DFT results

Compound & Symmetry & Theory & Result \\
\hline
Mn2Ga3AlO8 & R-3m & r2SCAN+U & bulk modulus B_0 188 GPa \\
ordered In0.5Ga0.5Pb & P2/c & a learned potential, harmonic, on a structure that the potential relaxed and DFT didn't & lowest zone-center optical phonon frequency (MLIP, imaginary shown as negative) -6 1/cm; maximum phonon frequency at Γ from a machine-learned interatomic potential (no NAC) 185 1/cm; lowest phonon frequency at cell-doubling wavevectors from a machine-learning potential (negative if imaginary) -7 1/cm; highest phonon wavenumber calculated with a machine-learning force field 187 1/cm \\
TcC & I4_1md & r2SCAN meta-GGA & modulus of rigidity (G) 228 GPa; Young's modulus E 571 GPa \\
Cu2TiVMo2O12 & P1 & r2SCAN meta-GGA & maximum local magnetic moment 0.47 Bohr magnetons; μ_0M_s 0.06 T; spin polarization ratio at the Fermi energy (absolute value) 100 %; E(lowest non-FM order) − E(FM) 16 meV per magnetic atom \\
Bi3As5O12 & P1 & r2SCAN meta-GGA & electronic contribution to the dielectric constant from r2SCAN 4.59 \\
(20-23)-oriented Ti2SiC MAX phase surface & - & r2SCAN meta-GGA & E_surf 2.49 J/m2 \\
half-Heusler ZrCoSb & - & r2SCAN meta-GGA & enthalpy of formation -0.77 eV/atom \\
Cs4Te3SeS2 & P1 & r2SCAN+rVV10 & volume per atom 38.8 Å³/atom \\